DFT results

According to PBEsol, K3SeO4F (space group I4/mcm) (remark: doubtful) has an orientationally averaged effective hole mass (harmonic average) of 2.932 m_e.
According to HSE06+D3, C2HgN2 (space group I-42d) has an orientationally averaged effective hole mass (harmonic average) of 2.277 m_e.
According to r2SCAN, GaLiK2F6 (space group Fm-3m) (at 7.5 GPa) (remark: doubtful) has an orientationally averaged effective hole mass (harmonic average) of 2.335 m_e.
According to BEEF-vdW, CoRbC4O4 (space group I-4) has an orientationally averaged effective hole mass (harmonic average) of 4.430 m_e.
According to r²SCAN+D4, C16H11ISe (space group P1) (remark: doubtful) has an orientationally averaged effective hole mass (harmonic average) of 2.897 m_e.
At the r²SCAN+D3(BJ)+SOC level, BiIrS (space group P213) (-2.4% uniaxial strain along [001]) (remark: doubtful) shows an orientationally averaged effective hole mass (harmonic average) of 0.383 m_e.
At the r²SCAN+rVV10 level, ZnSnS2 (space group P63mc) shows an orientationally averaged effective hole mass (harmonic average) of 0.649 m_e.
According to GLLB-SC, Mo2W2SSe7 (space group P3m1) (+0.5% biaxial strain in the (0001) plane) has an orientationally averaged effective hole mass (harmonic average) of 1.217 m_e.